Crystal  Case  Theory  Remark  Energy of the heaped or upright form less the flat-lying form [eV]
Nb_4 on unpassivated Si(100) p(2×2) (buckled-dimer reconstruction)  non-reacted adsorption configuration  r2SCAN+rVV10  this method missed its lab check; an atom lies within the surface; may include a change of the surface itself; the flat form isn't level  1.73